Simulation summary

At the ωB97M-V/SMD//B3LYP-D4 level, the aqueous Al–As oxidation reaction between Br2 and the AlCl2(H2O)–AsH2 molecular cluster model of AlAs (stepwise oxidation mechanism, 3 additional explicit waters, etchant concentration 1 mol/L) (remark: this method missed its lab check; includes the metal's uptake of water; the metal may hold too few waters) shows a relative Gibbs energy of the pre-reactive complex (25 °C, separated reactants as zero) of -0.4 kJ mol⁻¹, a Gibbs energy of the intermediate relative to the separated reactants (with the bond whole and no new group other than water on the metal after the oxidant has split, 25 °C) of -251.5 kJ/mol, a ΔG$_{TS2}$ relative to the free reactants (Al-As breaking, T = 25 °C) of -249.0 kJ mol⁻¹ and a relative Gibbs energy of the post-reaction complex (25 °C, separated reactants as zero) of -293.4 kJ mol⁻¹.